bare Ru(0001) slab, surface Ru atom (bonded to 9 Ru, and to Cl of the adsorbate; level with the adsorbate-free surface's top heavy atom; one of 6 alike) beside reacted SOCl2 (split into OS (on Ru) and 2 × Cl (on Ru)), adsorbed at an areal density of 0.99/nm² by r2SCAN+rVV10 (remark: other products may be lower) -> shortest Ru–Ru bond 2.58 Å, upper end of the Ru–Ru bond-length range 2.74 Å, d(Ru–Cl_ads) 2.48 Å